DFT results

Pb on the Al site in Al1 Cu1 Y1 [P31m] (sublattice concentration 1/9) was studied in r2SCAN+SOC, where its density of states within about 0.4 eV of the Fermi level equals 0.501 states/eV per atom. Within r2SCAN, Sb on the Ge site in Ge3 Ti1 V1 Zr3 [P-31m] (sublattice concentration 1/12) is found to have a density of states within about 0.4 eV of the Fermi level of 0.561 states/eV per atom. In1 Mg12 Sn3 [P4/mmm] was studied in HSE06, where its density of states within about 0.4 eV of the Fermi level equals 0.300 states/eV per atom. Within r2SCAN, P on the C site in C1 Ti2 [I41/amd] (sublattice concentration 1/8) is found to have a density of states within about 0.4 eV of the Fermi level of 0.579 states/eV per atom. Ir5 Ni1 [P4/mmm] was studied in BEEF-vdW, where its density of states within about 0.4 eV of the Fermi level equals 1.132 states/eV per atom. Sn substituting for Al (site 4 of 5) in TiCuAl5 [R3m] (1 in 20) was studied in LDA, where its density of states within about 0.4 eV of the Fermi level equals 0.592 states/eV per atom. Within r2SCAN-L, Sn substituting for Al in A15 Mo3Al [Pm-3n] (1 in 8) is found to have a density of states within about 0.4 eV of the Fermi level of 0.476 states/eV per atom. Within GAM, Mn substituting for Si in Cr3Si [Pm-3n] (1 in 8) is found to have a density of states within about 0.4 eV of the Fermi level of 0.751 states/eV per atom, a spin polarisation near the Fermi level of 1.00 %, a net spin moment of the cell of 3.034 μB and a largest spin moment on one atom of 2.685 μB. Within PBEsol, CuFeCoGe2 [Pmma] is found to have a density of states within about 0.4 eV of the Fermi level of 0.662 states/eV per atom, a shear modulus (Hill average) of 97.64 GPa, a Young's modulus (Hill average) of 250.2 GPa, a Poisson's ratio (Hill average) of 0.281, a longitudinal speed of sound in a polycrystal of 6.091 km/s and a transverse speed of sound in a polycrystal of 3.360 km/s. Within OFR2, Al8 Co1 Hf2 [P4/mmm] is found to have a density of states within about 0.4 eV of the Fermi level of 0.364 states/eV per atom. Pd substituting for Al in B2 RuAl [Pm-3m] (1 in 16) was studied in WC, where its density of states within about 0.4 eV of the Fermi level equals 0.805 states/eV per atom. Within HSE06, a Cu substitutional in 2H-Ag (sublattice concentration 1/36) is found to have a density of states within about 0.4 eV of the Fermi level of 0.239 states/eV per atom. Within HISS, Ir substituting for Pt (4-fold site) in Pd3Pt2NiGe3 [Pm] (1 in 8) is found to have a density of states within about 0.4 eV of the Fermi level of 0.198 states/eV per atom. Within r2SCAN, a neutral H interstitial defect in ordered Hf0.5Ti0.5WO4 [Cmm2] (24-atom simulation cell) is found to have a density of states within about 0.4 eV of the Fermi level of 0.325 states/eV per atom. Within v2-sregTM, Mg3ZrPt2 [Pmc21] is found to have a density of states within about 0.4 eV of the Fermi level of 0.517 states/eV per atom. Within AM05, a neutral Pt vacancy (site 1 of 4) in Pt9 Ti2 Zn1 [P4/mmm] (24-atom simulation cell) is found to have a density of states within about 0.4 eV of the Fermi level of 0.560 states/eV per atom.